Computed values

rVV10 gives lithium on the copper site in copper metasilicate [Pmma] (on 1 of 8 sublattice sites) (remark: not the ground state) a substitution energy E_sub of -2.43 eV.

r2SCAN gives Mn substituting for Pt in TaPtCuZn [F-43m] (1 in 8) a substitution energy E_sub of 2.16 eV.

HSE06 gives Si substituting for As in LiFeAs2O7 [C2] (1 in 6) (remark: doubtful: it includes the strain energy of another functional's geometry) a substitution energy E_sub of -2.27 eV.

optB88-vdW predicts that indium on the aluminum site in YCuAl [P31m] (on 1 of 9 sublattice sites) (remark: doubtful: it includes the strain energy of another functional's geometry) has a substitution energy E_sub of 0.29 eV.